First-principles data

PBEsol run on YRbTe₂ in R3̄m finished: ε(0) = 13.0
PBEsol run on CaAl2Se4 in I-4 finished: ε(0) = 11.2
PBEsol run on Ca₂PBr in R3̄m finished: ε(0) = 12.9
PBEsol run on TiMg₂SiO₆ in R3 finished: ε(0) = 13.8
PBEsol run on anatase HfO₂ finished: ε(0) = 12.8 [experimental value: HfO2 (phase not stated): static permittivity = 21 (approximate value)]
PBEsol run on MgGeN₂ in R3̄m finished: ε(0) = 22.0
PBEsol run on alpha-CsCl in Pm-3m, at 3 GPa finished: ε(0) = 6.4 [experimental value: CsCl (Pm-3m) at ambient pressure: static permittivity = 6.95]
PBEsol run on ordered Sr₀.₅Ca₀.₅Cd₂P₂ in C2/m (remark: doubtful) finished: ε(0) = 21.7
PBEsol run on PbCa₃Se₄ in Pm3̄m (remark: doubtful) finished: ε(0) = 23.1
PBEsol run on ordered Na₁.₅Li₁.₅Sb in P6̄m2 (remark: doubtful) finished: ε(0) = 16.6
PBEsol run on Y₂AsPO₈ in I4̄m2 finished: ε(0) = 9.8
PBEsol run on AlGaScN₃ in P3m1 finished: ε(0) = 37.4